DFT results

An O atom (neighbours In at 2.05 Å (which has 5 O), In at 2.11 Å (6 O), In at 2.12 Å (5 O)) in a-InGaO (In:Ga = 3:1) (defect-free, quenched sample 8, 1 eV broadening, energy scale calibrated to ZnO's measured peak) was studied in r²SCAN with half a core hole (remark: such values missed their lab check; a learned potential made the glass), where its O K-edge XAS peak position (5th of 5 peaks) equals 546.4 eV.
Within r²SCAN with half a core hole, an O atom (neighbours Zn at 1.96 Å (which has 4 O), In at 2.09 Å (4 O), In at 2.14 Å (6 O), Zn at 2.22 Å (5 O)) in amorphous In-Zn oxide (In:Zn = 1:1) (defect-free, quenched sample 5, 1 eV broadening, energy scale calibrated to ZnO's measured peak) (remark: such values missed their lab check; a learned potential made the glass) is found to have an O K-edge XAS peak position (5th of 5 peaks) of 545.6 eV.
An O atom (neighbours Ga at 1.78 Å (which has 4 O), In at 2.05 Å (5 O), Zn at 2.10 Å (5 O)) in amorphous In-Ga-Zn oxide (In:Ga:Zn = 1:1:2) (defect-free, quenched sample 5, 1 eV broadening, energy scale calibrated to ZnO's measured peak) was studied in r²SCAN with half a core hole (remark: such values missed their lab check; a learned potential made the glass), where its O K-edge XAS peak position (5th of 6 peaks) equals 542.0 eV and its O K-edge XAS peak position (6th of 6 peaks) equals 545.8 eV.
Within r²SCAN with a full core hole, an O atom (neighbours In at 2.04 Å (which has 5 O), In at 2.05 Å (6 O), In at 2.16 Å (5 O)) in amorphous In-Ga oxide (In:Ga = 1:1) (defect-free, quenched sample 6, 1 eV broadening, energy scale calibrated to ZnO's measured peak) (remark: such values missed their lab check; a learned potential made the glass) is found to have an O K-edge XAS peak position (5th of 5 peaks) of 547.1 eV.
An O atom (neighbours Zn at 2.04 Å (which has 5 O), In at 2.08 Å (5 O), In at 2.14 Å (6 O), Zn at 2.22 Å (5 O)) in a-InZnO (In:Zn = 2:1) (defect-free, quenched sample 1, 1 eV broadening, energy scale calibrated to ZnO's measured peak) was studied in LAK with a full core hole on r²SCAN geometries (remark: such values missed their lab check; a learned potential made the glass), where its O K-edge XAS peak position (5th of 5 peaks) equals 544.5 eV.